According to HSE06 on r²SCAN+rVV10 geometries, P42/nmc tetragonal ZrO2, Al on 12.5% of cation sites, compensating O vacancies on 3.12% of O sites (coherent with the (001) plane of the polar phase at 0% biaxial strain, in its own most stable orientation, one SQS supercell (Zr28Al4O62)) (remark: the same calculation in r2SCAN+rVV10 missed its lab check; the tetragonal cell is distorted, and is tetragonal only on average) has a relative phase energy with the monoclinic film taken as zero of 11.4 meV per formula unit.
According to r²SCAN+rVV10, vacancy-compensated La-doped HfO2 in the antipolar Pbca structure, 12.5% La on cation sites, 3.12% V_O on O sites (coherent with the (111) plane of the polar phase at +2% biaxial strain, in its own most stable orientation, one SQS supercell (Hf28La4O62)) (remark: not checked against measurements) has a relative phase energy with the monoclinic film taken as zero of -20.3 meV per formula unit.